Computed values

| Crystal | Space group | System | Method | Remark | Result | experimental value |
|---|---|---|---|---|---|---|
| 3C-GaP | - | (001)-plane biaxial strain: -1.2% | PBEsol+D3 | - | hole conductivity effective mass (directional harmonic mean) 0.197 m₀ | unstrained GaP (cubic, F-43m): hole mass 0.6 m_e |
| YB3O6 | Ibam | -2.4% biaxial strain in the (100) plane | DFT-r2SCAN | - | hole conductivity effective mass (directional harmonic mean) 2.409 m₀; strain energy Es 15.95 meV per atom; average in-plane normal stress (+ tensile, − compressive) -11.37 GPa | - |
| MoSeTe | - | 2D sheet, uniaxially strained in-plane by +0.75%, normal to a shortest lattice vector | revPBE | - | hole conductivity effective mass (directional harmonic mean) 0.796 m₀; strain energy Es 0.431 meV per atom; uniaxial stress as force per unit width (positive for tension) 0.638 N/m | - |
| trigonal K3As5O9 | P31m | - | DFT-PBE | doubtful | hole conductivity effective mass (directional harmonic mean) 2.156 m₀ | - |
| orthorhombic CsCu2Cl3 | Cmcm | (001)-plane biaxial strain: +3% | DFT-PBE | - | hole conductivity effective mass (directional harmonic mean) 3.825 m₀ | - |
| CdSnO3 | Pnma | +2.25% uniaxial strain along [010], other dimensions held | DFT-PBE | - | hole conductivity effective mass (directional harmonic mean) 2.361 m₀; strain energy Es 4.171 meV per atom; σ_uniaxial (tensile > 0) 4.942 GPa | - |
| rhombohedral Ca2OTe | R-3m | - | DFT-PBE | - | hole conductivity effective mass (directional harmonic mean) 0.354 m₀ | - |
| orthorhombic Pb2CdAs2 | Cmc21 | strained +1.5% in shear between [100] and [001] | rev-vdW-DF2 | - | hole conductivity effective mass (directional harmonic mean) 0.210 m₀ | - |